Calculated properties

* Ge2C (I41/amd): r²SCAN a 3.480 Å, c 15.07 Å
* rhodium copper selenide (RhCuSe4) (P2/m): r²SCAN+SOC (remark: doubtful: it includes the strain energy of another functional's geometry) E_f -0.34 eV/atom
* Ga4NAs3 (Amm2), neutral missing Ga atom (VGa) (next to 2 N), 32-atom cell, μi = μi(pure element): HSE06 (remark: doubtful: it includes the strain energy of another functional's geometry) formation energy E_f 2.19 eV
* palladium phosphide (Pd2P) (Fm-3m), (111)-oriented surface, 16.3 Å thick: PBEsol density of states N(E) averaged over approximately EF ± 0.2 eV 0.619 states/eV per atom
* Fe-Ga-Al compound FeGaAl (I4mm), (110)-oriented surface, 10.7 Å thick: PBEsol largest on-site spin moment 1.687 μB
* Sr-Ni-In compound SrNi2In2 (C2/m): MACE-MPA-0 (machine-learned potential) (remark: without LO-TO splitting) ω_max(Γ) 183 cm-1
* SrIn2SnO6 (R3), Sb substituting for Sn, 1 in 4: r²SCAN+D3(BJ) substitution energy E_sub 1.53 eV
* zirconium niobium nitride (ZrNb2N) (P4/nmm), (101)-oriented surface, 9.4 Å thick: HISS electron work function 3.70 eV
* Mg-Rh-Al compound MgRh2Al (P4/mmm), (110)-oriented surface, 6.4 Å thick: HSE06 (remark: doubtful) density of states N(E) averaged over approximately EF ± 0.2 eV 0.414 states/eV per atom
* TiMoAlN (P63mc), W substituting for Mo, 1 in 8: r²SCAN+D3(BJ)-ATM+SOC density of states N(E) averaged over approximately EF ± 0.4 eV 0.546 states/eV per atom
* V-Pt-Pd compound V4Pt5Pd (P4/mmm), Pt-site Ir (Ir_Pt) (site 3 of 3), Ir doping level: 10%: PBEsol density of states N(E) averaged over approximately EF ± 0.4 eV 0.813 states/eV per atom
* scheelite-type CaMoO4, Ca-site Na (NaCa), 1 out of 8: r²SCAN a 5.230 Å, c 11.38 Å, ⟨d⟩ from the doped site to its 8 NNs 2.505 Å, ΔV_atom/V_atom 0.155 %
* tin cadmium sulfide (Sn2CdS3) (I4/mmm): PBEsol atomic volume 22.6 Å³/atom
* zinc tin selenide (Zn2SnSe4) (I-4), Sn-site Pb (PbSn), 1 out of 5: r²SCAN a 5.640 Å, c 11.35 Å, ⟨d⟩ from the doped site to its 4 NNs 2.656 Å, ΔV_atom/V_atom 0.565 %
* calcium platinum phosphide (CaPtP) (P-6m2), (11-20)-oriented surface, 16.1 Å thick: HSE06 density of states N(E) averaged over approximately EF ± 0.2 eV 0.357 states/eV per atom
* calcium zirconium oxide (Ca2ZrO4) (Pbam): MACE-MPA-0 (machine-learned potential) modulus of rigidity (Hill average) 63.00 GPa, E_Hill 161.0 GPa, Poisson's ratio (Voigt–Reuss–Hill average) 0.278, longitudinal acoustic velocity (polycrystalline average) 7.095 km s⁻¹, transverse wave speed cT in a polycrystalline solid 3.935 km s⁻¹, elastic-constant Debye temperature TD 545.0 K
* orthorhombic CuGeO3 (Pmma), freestanding sheet, 1-layer: PBEsol+DMFT (remark: not the ground state) largest local d moment surviving at long times in the paramagnet 0.854 μB, largest instantaneous d-shell moment m_inst 0.940 μB
* ordered Rb0.5K0.5LiSe (P4mm), Se-site As (AsSe) (site 2 of 2), 1 out of 8: TASK (remark: doubtful: the cells may be in different spin or electronic states, so their differences needn't come from the stated change) computed width of the largest electronic gap close to EF 3.505 eV, computed energy separation between the highest filled and lowest empty states 0.807 eV
* Sr-Pd-Zn-Al compound SrPd2ZnAl (I-4m2): PET-OMat-S (machine-learned potential) (remark: without LO-TO splitting) ω_max(Γ) 242 cm-1
* cesium cerium iodide (Cs2CeI6) (Fm-3m), (111)-oriented surface, 13.6 Å thick: HSE06 computed smallest direct gap 1.975 eV
* Hf2Zr3BN4 (C2/m): PET-MAD-S 1.6 (machine-learned potential) atomic volume 12.5 Å³/atom
* Pd5Sn (C2/m), (100) surface, 12.4 Å film: rev-vdW-DF2 (remark: doubtful: it includes the strain energy of another functional's geometry) surface energy per unit area 1.74 J/m²
* vanadium iron carbide (VFe2C) (Pna21): SevenNet-0 (machine-learned potential) transverse wave speed cT in a polycrystalline solid 2.996 km s⁻¹, elastic-constant Debye temperature TD 465.6 K
* titanium tungsten chromium nitride (TiWCr2N2) (P4mm): PET-OMat-S (machine-learned potential) modulus of rigidity (Hill average) 150.4 GPa, E_Hill 384.8 GPa, single-crystal elastic constant C11 477.6 GPa, single-crystal elastic constant C12 261.6 GPa, single-crystal elastic constant C13 156.1 GPa, single-crystal elastic constant C33 512.2 GPa
* 6R-TaS2, Ta-site Mo (MoTa) (site 1 of 2), 1 out of 8: PET-OMat-S (machine-learned potential) (remark: doubtful: it includes the strain energy of another functional's geometry) substitution energy E_sub 1.33 eV
* Cd2OSe (Pnma), (100)-oriented surface, 12.0 Å thick: r²SCAN surface energy per unit area 0.50 J/m²
* ordered Mg0.4Cd0.4Hg0.2S (Cm), (010)-oriented surface, 8.2 Å thick: HISS computed VBM–CBM gap 3.43 eV
* titanium vanadium selenide (Ti2VSe6) (C2/m): rVV10 density of states N(E) averaged over approximately EF ± 0.4 eV 0.497 states/eV per atom, spin polarization near the Fermi level 43.05 %, modulus of rigidity (Hill average) 14.47 GPa, E_Hill 38.31 GPa, largest on-site spin moment 1.106 μB, Poisson's ratio (Voigt–Reuss–Hill average) 0.323
* Nb-V-Al compound Nb2V3Al (R-3m), vanadium-site W (W_V), 1 out of 12: PBEsol density of states N(E) averaged over approximately EF ± 0.4 eV 1.013 states/eV per atom
* Ga5AlP4Sb2 (Pmm2), neutral missing Ga atom (VGa) (site 2 of 3), 48-atom cell, μi = μi(pure element): PET-MAD-S 1.6 (machine-learned potential) formation energy E_f 2.61 eV
* CaLa2ZrO6 (P21/c): r²SCAN conduction-band effective mass 2.01 m₀
* GeS2 (P42/nmc), S-site I (IS), 1 out of 16: HSE06+D3(BJ) computed width of the largest electronic gap close to EF 1.870 eV, computed energy separation between the highest filled and lowest empty states 0.000 eV; vs experiment: undoped GeS2 (amorphous): optical gap = 3.15 eV